DFT results

Task: estimate the PBEsol+DMFT result for Hf2VSe2S4 (space group C2/m, no. 12).
Answer: largest lasting moment of a d shell in the paramagnet 1.132 μB, largest instantaneous moment of a d shell 1.960 μB and mass enhancement of the quasiparticles 2.022

Task: estimate the PBEsol+DMFT result for the PtFeMnTi(110) surface (space group F-43m, no. 216) (4.2 Å thin film).
Answer: largest lasting moment of a d shell in the paramagnet 3.544 μB and largest instantaneous moment of a d shell 3.700 μB